DFT results

MgB$_{12}$C$_{2}$ (space group Pm)
functional: r²SCAN
mass density: 2.48 g cm⁻³
E$_{coh}$ per atom: 6.26 eV atom⁻¹

RbPdBi (space group P2$_{1}$3)
functional: r²SCAN+rVV10
mass density: 6.72 g cm⁻³
energy above the convex hull of competing phases: 88 meV per atom
E$_{coh}$ per atom: 2.92 eV atom⁻¹
Fermi-level density of states: 0.26 per eV per atom

Cs5GeP3 (space group P-62m)
functional: r²SCAN
mass density: 3.44 g cm⁻³
energy above the convex hull of competing phases: 84 meV per atom
E$_{coh}$ per atom: 2.35 eV atom⁻¹

Sr$_{2}$ThSn$_{2}$As$_{4}$ (space group P-3m1)
functional: r²SCAN+rVV10
mass density: 6.16 g cm⁻³
E$_{coh}$ per atom: 4.35 eV atom⁻¹

Li$_{24}$(PO$_{3}$)(PO$_{4}$)$_{7}$ (space group Cm)
functional: r²SCAN+rVV10
mass density: 2.51 g cm⁻³
energy above the convex hull of competing phases: 16 meV per atom
E$_{coh}$ per atom: 5.04 eV atom⁻¹

LiMg2Pt (space group Fm-3m)
functional: GGA-PBEsol
mass density: 6.45 g cm⁻³
Fermi-level density of states: 0.37 per eV per atom

ErTaO$_{4}$ (space group I4$_{1}$/amd)
functional: r²SCAN
mass density: 7.99 g cm⁻³
energy above the convex hull of competing phases: 157 meV per atom

BaSiH6 (space group R-3m)
functional: r²SCAN+rVV10
mass density: 3.24 g cm⁻³
energy above the convex hull of competing phases: 21 meV per atom
E$_{coh}$ per atom: 2.95 eV atom⁻¹